Within r²SCAN, an In atom (bonded to 6 O; to 5 O without the defect; 3.61 Å from the defect) at an O vacancy holding one H (charge +1; as H on metal; the missing O was bonded to 1 In, 2 Ga and 1 Zn; nearest metals Ga at 1.7 Å, In at 2.5 Å, Ga at 2.6 Å, Zn at 2.7 Å and Ga at 3.4 Å) in underdense amorphous InGaZnO4 of density 5.53 g/cm³ (remark: not checked against measurements; a learned potential made the glass; without the cell's charged background, about 0.2 eV higher per unit of positive charge; with the core hole its sign may differ) is found to have an In 1s XPS binding energy shift (initial-state approximation) referenced to the mean of all In sites in the defect-free film of -0.29 eV and a ΔEB(In 1s, initial state) with respect to the same site in the defect-free cell of -0.15 eV.